First-principles data

SrC2N2S2 (C2/c, No. 15), under biaxial strain of -2% in the (001) plane by GGA-PBEsol -> hole mass (harmonic mean over directions) 1.786 m_e, energy relative to the unstrained cell 2.927 meV/atom, mean in-plane stress, positive in tension -1.179 GPa
ordered CaZr0.5Ti0.5O3 (Pmm2, No. 25) by r²SCAN (remark: doubtful) -> hole mass (harmonic mean over directions) 1.721 m_e
MgScSe2I (I-4m2, No. 119) by LDA -> hole mass (harmonic mean over directions) 1.110 m_e, elastic constant C11 60.73 GPa, elastic constant C12 35.39 GPa, elastic constant C13 45.54 GPa, elastic constant C33 99.82 GPa
WSeTe (P63mc, No. 186) by LDA -> hole mass (harmonic mean over directions) 0.964 m_e
Al3AsSb2 (Cm, No. 8) by r²SCAN -> hole mass (harmonic mean over directions) 0.220 m_e, energy relative to the Imm2 order 8.902 meV/atom
layered α-LiAlO2 by GGA-PBEsol (remark: doubtful) -> hole mass (harmonic mean over directions) 1.712 m_e
SnSi4C5 (R3m), +2.25% shear strain between [1-100] and [0001] by GFN1-xTB (tight binding) -> hole mass (harmonic mean over directions) 1.156 m_e, energy relative to the unstrained cell 1.712 meV/atom, shear stress 2.096 GPa
SnSi5 (P3m1, No. 156) by GGA-PBE (remark: doubtful: the gap is so narrow that the bands may be inverted) -> hole mass (harmonic mean over directions) 0.188 m_e
K2SeBr6 (Fm-3m, No. 225), +2% strain along [111], no Poisson relaxation by GLLB-SC (remark: doubtful) -> hole mass (harmonic mean over directions) 1.972 m_e
CdZn5S6 (P3m1, No. 156), external pressure of 1 GPa by PBEsol+U -> hole mass (harmonic mean over directions) 0.596 m_e
LaBiAl2O6 (I-42m, No. 121), under uniaxial strain of +0.75% in the [100] direction by LDA (remark: doubtful) -> hole mass (harmonic mean over directions) 1.429 m_e
Sc3Y2N5 (Immm, No. 71) by r²SCAN -> hole mass (harmonic mean over directions) 0.367 m_e
ordered W0.5Mo0.5SeTe (P3m1, No. 156), external pressure of 1 GPa by PBE+D3(BJ) -> hole mass (harmonic mean over directions) 1.011 m_e
Ge6SSe2Te3 (C2/m, No. 12), external pressure of 1.5 GPa by GGA-PBE (remark: doubtful: the gap is so narrow that the bands may be inverted) -> hole mass (harmonic mean over directions) 0.033 m_e
Sn2BiTaO6 (Pmm2) by rVV10 -> hole mass (harmonic mean over directions) 1.449 m_e
ordered Sc0.5Al0.5N (P3m1, No. 156) by GGA-PBEsol -> hole mass (harmonic mean over directions) 3.617 m_e
BeZnSeTe (P3m1, No. 156) by WC -> hole mass (harmonic mean over directions) 0.290 m_e
LaYSc2O6 (I-42m) by GGA-PBEsol (remark: doubtful) -> hole mass (harmonic mean over directions) 0.996 m_e
HfSnS2Se2 (P3m1, No. 156) by optB88-vdW -> hole mass (harmonic mean over directions) 0.324 m_e
ordered In0.5Al0.5Sb (P-4m2, No. 115), under biaxial strain of +1% in the (110) plane by GGA-PBE -> hole mass (harmonic mean over directions) 0.072 m_e
β-Zr2N2S, under uniaxial strain of -1.5% in the [1-100] direction by r²SCAN -> hole mass (harmonic mean over directions) 0.478 m_e, energy relative to the unstrained cell 2.001 meV/atom, uniaxial stress, positive in tension -2.904 GPa
zircon-type HfSiO4, under uniaxial strain of +2.4% in the [100] direction by GGA-PBE -> hole mass (harmonic mean over directions) 2.368 m_e, energy relative to the unstrained cell 6.445 meV/atom, uniaxial stress, positive in tension 7.529 GPa
NaMgBO3 (C2/c, No. 15), under uniaxial strain of +1% in the [100] direction by GGA-PBE -> hole mass (harmonic mean over directions) 1.578 m_e, energy relative to the unstrained cell 0.593 meV/atom, uniaxial stress, positive in tension 1.966 GPa
Sc3InN4 (C2/m), -3% biaxial strain in the (001) plane by LDA -> hole mass (harmonic mean over directions) 0.599 m_e
ScGe2TaO6 (Fm-3m, No. 225), external pressure of 3 GPa by r²SCAN (remark: doubtful) -> hole mass (harmonic mean over directions) 1.564 m_e
ordered Ga0.5Al0.5P (R3m, No. 160), under uniaxial strain of +3% in the [1-100] direction by PBE+SOC -> hole mass (harmonic mean over directions) 0.266 m_e
Mg2Pb3Se5 (I4/mmm, No. 139), +1.6% strain along [100], no Poisson relaxation by GGA-PBE -> hole mass (harmonic mean over directions) 0.244 m_e, energy relative to the unstrained cell 1.672 meV/atom, uniaxial stress, positive in tension 1.254 GPa
Sn5S2SeTe2 (I4mm) by optB88-vdW -> hole mass (harmonic mean over directions) 0.258 m_e
PbS (Fm-3m, No. 225), lattice parameters set to BaS values by GLLB-SC -> hole mass (harmonic mean over directions) 0.329 m_e [measured: unstrained PbS (halite, Fm-3m): hole mass = 0.1 m_e (density-of-states)]
ordered Cd0.5Zn0.5Te (P3m1, No. 156) by r²SCAN -> hole mass (harmonic mean over directions) 0.268 m_e
HgIn2As2Br2 (C2, No. 5), shear strain of +3.38% between the [001] and [010] directions by GGA-PBE (remark: doubtful) -> hole mass (harmonic mean over directions) 1.133 m_e
Ruddlesden-Popper Sr2SnO4 (I4/mmm, No. 139), under biaxial strain of -1.6% in the (110) plane by GGA-PBEsol (remark: doubtful) -> hole mass (harmonic mean over directions) 1.333 m_e